- a-InGaZnO4 at a low density of 5.24 g/cm³, Zn atom (neighbours O at 1.98, 1.98, 2.01 and 2.09 Å; nearest metal Zn at 2.80 Å; 4.44 Å from the defect) at interstitial H (charge 0; as H on metal; nearest metals Zn at 1.7 Å, In at 2.2 Å, Zn at 2.5 Å, Ga at 2.8 Å and In at 3.1 Å): LAK on r2SCAN geometries (remark: a learned potential made the glass; the structure isn't a minimum in HSE06; this form is never the stable one in HSE06) s-projected atomic spin population (PAW sphere) -0.001 electrons, p-projected spin density integrated over the atomic PAW sphere 0.003 electrons, atomic d spin population ρ_d within the PAW radius 0.008 electrons